First-principles data

crystal & symmetry & functional & result \\
\hline
ZrTaCN & P4/mmm & r²SCAN & density 10.62 g/cm³; cohesive energy 7.62 eV/atom; states at Fermi level 0.32 per eV per atom \\
BaGaIn & C2/m, no. 12 & r²SCAN & density 6.10 g/cm³; energy above competing phases 34 meV/atom; cohesive energy 3.01 eV/atom; states at Fermi level 0.16 per eV per atom \\